Task: estimate the optB88-vdW//rev-vdW-DF2 result for the dissociation of Ru(acac)2* into Ru(CH3C(O)CHC(CH2)O)(acac)* and H* on the Ru(10-11) surface (acac: acetylacetonate) (remark: this method puts whole depositions too far uphill).
Answer: reaction energy for separately adsorbed reactants and products -0.67 eV